First-principles data

We ran r²SCAN molecular dynamics on the recoil ejection of Cl from the surface of initially bare Al(111), then modified (added Cl: 10.9 per nm²) (kick along the outward normal to the Cl atom, which has 1 Cl-Al bond to the surface and is outermost, 0.83 nm² cell at 0 K, one trajectory after a recoil of 6.867 eV) and found that its site-projected magnetic moment of the Cl (atomic spheres) at 8.89 fs is 0.00 μ_B, its site-projected magnetic moment of the Cl (atomic spheres) at 19.15 fs is 0.00 μ_B, its site-projected magnetic moment of the Cl (atomic spheres) at 29.11 fs is 0.00 μ_B, its site-projected magnetic moment of the Cl (atomic spheres) at 43.26 fs is 0.30 μ_B, its site-projected magnetic moment of the Cl (atomic spheres) at 60.02 fs is 0.41 μ_B and its site-projected magnetic moment of the Cl (atomic spheres) at 79.07 fs is 0.44 μ_B.